Calculated properties

GGA-PBEsol predicts that Ta4NbVN6 (P3) has a formation energy of -1.33 eV per atom. GGA-PBE predicts that InAl3P2Sb2 (Pmm2) has a mean electron effective mass of 0.13 electron masses. r2SCAN+D3(BJ) gives Hf4S4Te3Se (P1) (remark: doubtful: the gap is so narrow that the bands may be inverted) a hole mass (harmonic mean over directions) of 0.264 m_e. PET-MAD-S 1.6 (machine-learned potential) predicts that a neutral Ga antisite on the Sb site (next to 3 Ga and 1 In) in InGa₂PSb₂ (P3m1, #156) (24-atom cell, μi = μi(pure element)) has a formation energy of 1.08 eV.